Compound, Space group, Theory, CBM effective mass [m_0]
VNCl4, P-1, r²SCAN+U+rVV10, 12.00
Ti2ICl5, Amm2, r²SCAN+U+rVV10, 8.10
MnLi2P4O12, "Pnma, No. 62", r²SCAN+U, 0.58
SnRb2As2S6, "P-3, No. 147", r²SCAN+rVV10, 0.45
C6H15ClN4O2, "P1, No. 1", r²SCAN+rVV10, 9.00
Cs2CuBr7 (cesium copper bromide), "I4/mmm, No. 139", r²SCAN+rVV10, 0.30
C3H6N2O4, "P21/c, No. 14", r²SCAN+rVV10, 8.10
lithium erbium tetraphosphate (LiErP4O12), "C2/c, No. 15", DFT-r2SCAN, 0.53